- amorphous HfO₂ surface bearing 6.7 OH groups per nm², CF3C2H4SH adsorbed, cell footprint 1.19 nm²: r2SCAN+rVV10 (remark: one patch of a glass that a learned potential made) shortest distance from the molecule's S to the surface's Hf 2.83 Å, shortest distance from the molecule's F to the surface's Hf 2.64 Å, shortest distance from the molecule's H to the surface's O 1.94 Å, net Bader charge of the adsorbed molecule -0.01 e
- anatase TiO₂(101) with 0.9 HBr per nm² adsorbed on the clean surface, reaction HBr(g) → HBr(surface, split or whole), simulation cell with a 1.16 nm² cross-section parallel to the surface: r2SCAN+rVV10 (remark: not checked against measurements) mean reaction energy (from zero up to this coverage) -1.14 eV
- the reaction AlH(CH3)2I* → AlH(CH3)2* + I* on Al-terminated Al3Ti(110): optB88-vdW//rev-vdW-DF2 (remark: the same calculation in rev-vdW-DF2 missed its lab check; a bond is so stretched that an adsorbate may be little more than its pieces; the path may not begin at the reactant's pose) activation barrier from the adsorbed reactant 0.21 eV
- monoclinic O₂Zr, Re_{Zr}, N↑ − N↓ equivalent to 1 μB at q = -2 and 0 μB at q = -3: HSE06 (remark: one charge is never the lowest (negative U); the spin is unsure) transition level above valence band (-2/-3) 4.83 eV, transition level below conduction band (-2/-3) 0.46 eV
- a-InGaZnO₄ at a low density of 5.53 g/cm³, O atom (bonded to 1 In and 2 Ga; 3.46 Å from the defect) at an O vacancy holding one H (charge +1; as H on metal; the missing O was bonded to 2 In and 1 Zn; nearest metals In at 2.1 Å, In at 2.1 Å, Zn at 2.7 Å, Zn at 3.6 Å and Zn at 3.6 Å): LAK on r2SCAN geometries (remark: such values missed their lab check; a learned potential made the glass) quadrupole coupling C_Q of ¹⁷O 5.12 MHz
- bare Co(0001) surface, ordered monolayer of the amine C4H11N (R-NH2 → RNH2*, R = butyl), 3.81 molecules/nm², 1 per cell: optB88-vdW on rev-vdW-DF2 geometries (remark: this kind of calculation missed its lab check; such changes were mostly too negative; noisy by about 0.05 eV) change in work function on coating -2.56 eV
- amorphous In-Ga-Zn-O (In:Ga:Zn = 2:1:3), In atom (bonded to 5 O; 3.08 Å from the defect) (the higher in coupling of 2 such) at an O vacancy holding one H (charge -1; as H on metal; the missing O was bonded to 1 In, 2 Ga and 1 Zn; nearest metals Ga at 1.3 Å, In at 1.7 Å, Zn at 2.7 Å, Ga at 3.1 Å and Zn at 3.3 Å): r²SCAN (remark: such values missed their lab check, which had only other elements; a learned potential made the glass; metals trap two of the electrons, and in HSE06 such forms are almost never as stable as charge +1) quadrupole coupling C_Q of ¹¹⁵In 186 MHz, field-gradient asymmetry η 0.84
- the gas-phase dissociative electron attachment e⁻ + MoF5(NCO) → MoF5⁻ + NCO: ωB97M-V//ωB97X-D3(BJ) (remark: not checked against measurements; far from the other functionals) thermochemical threshold energy at 0 K -1.17 eV
- ZnO (space group P63mc) doped with 2.6×10²¹ cm⁻³ B (6.25% of the Zn sublattice), periodically doped with neutral impurities, r2SCAN cell parameters from before doping, excluding SOC: r²SCAN (remark: the same calculation in HSE06 missed its lab check) theoretical change in the band gap on doping (between the host-like band edges) -0.194 eV
- Ru(0001) with one hcp-bound O atom per four top-layer Ru atoms (2×2 periodicity), C atom (in C2H5; bonded to 3 H and C) of reacted RuCpEt(CO)2 (split into C7H5O2Ru (on Ru) and C2H5 (on Ru)), coverage 0.99 × 10¹⁴ cm⁻²: r2SCAN+rVV10 (remark: other products may be lower) shortest bond length C-H 1.09 Å, longest bond length C-H 1.10 Å, bond length C-C 1.52 Å, height above the adsorbate-free surface's top heavy atom 1.9 Å
- bixbyite In₂O₃, C_{O}, charge state +4, off-site C (interstitial–vacancy-like), free-carrier scattering neglected, defect concentration 1×10²⁰ cm⁻³: HSE06 (partly with r2SCAN force constants) + T-matrix and Boltzmann transport (remark: the same calculation in r2SCAN missed its lab check on dopants that give free carriers; the change in the bonds probably reaches beyond the atoms calculated; rough, as an atom is too loosely held to be harmonic) lattice thermal conductivity at 300 K (with only the defect's mass change) 12.8 W/(m K)
- the reaction MoCl4* + SiH3* → MoCl3* + SiH3Cl* on Si-terminated Mo3Si(110): harmonic transition-state theory on r2SCAN+rVV10//rev-vdW-DF2 (remark: the same calculation in rev-vdW-DF2 missed its lab check on barriers) log10 of the forward rate constant in s⁻¹ (200 °C, per site at unit coverages) 4.4, log10 of the forward rate constant in s⁻¹ (300 °C, per site at unit coverages) 5.9, log10 of the forward rate constant in s⁻¹ (400 °C, per site at unit coverages) 6.9, log10 of the backward rate constant in s⁻¹ (300 °C, per site at unit coverages) 0.9